transition-state theory on r2SCAN+rVV10 (no better than guessing on published processes) predicts that the initial uptake of MoO2Cl2 with no inhibitor on Si(110), with one H on each top Si atom versus amorphous HfO2 with 6.7 OH per nm² (precursor at 10 Pa) (remark: this method missed its lab check on sticking probabilities; first steps on ideal surfaces, not a film's selectivity; one patch of a glass that a learned potential made; the limits are for a further step that takes 1 s or no time; this approach missed its lab check on selectivity) has a lower limit of log10 of the uptake rate on H-terminated Si(110) over that on HfO2 at 250 °C of -13.0, a lower limit of log10 of the uptake rate on H-terminated Si(110) over that on HfO2 at 400 °C of -13.9, a lower limit of log10 of the uptake rate on H-terminated Si(110) over that on HfO2 at 550 °C of -12.4, an upper limit of the common logarithm of the uptake rate on H-passivated Si(110) relative to HfO2 at 250 °C of -9.9, an upper limit of the common logarithm of the uptake rate on H-passivated Si(110) relative to HfO2 at 400 °C of -8.7 and an upper limit of the common logarithm of the uptake rate on H-passivated Si(110) relative to HfO2 at 550 °C of -7.8.